DFT results

Formula	Symmetry	Case	Theory	Result
rock-salt yttrium nitride	-	-0.75% axial strain in the [001] direction	PBEsol	E_strain 0.859 meV atom⁻¹; σ_uniaxial (tensile > 0) -2.464 GPa
HfTaSe4	P-3m1, No. 164	under biaxial strain of +1% in the (0001) plane	HSE06+D3(BJ)	electronic DOS in a window of about ±0.2 eV centered on the Fermi energy 0.326 states/eV per atom
Cu2Ga2Sn	P-3m1, No. 164	-	HSE12	minimum optical phonon frequency ω_min at the Γ point (imaginary modes negative) 58.99 cm⁻¹
VZnGa2	I-4m2, No. 119	-1.2% axial strain in the [001] direction	LDA	electronic DOS in a window of about ±0.2 eV centered on the Fermi energy 0.501 states/eV per atom; Fermi velocity averaged over the Fermi surface 3.582 10⁵ m/s; E_strain 1.504 meV atom⁻¹; σ_uniaxial (tensile > 0) -2.747 GPa